Ru-doped Σ9 (221)[1-10] symmetric tilt grain boundary in bcc Mo, one solute atom per 0.89 nm² by r²SCAN (remark: this method missed its lab check) => energy change on moving the solute from a substitutional site in bulk Mo to the most stable segregation site -1.43 eV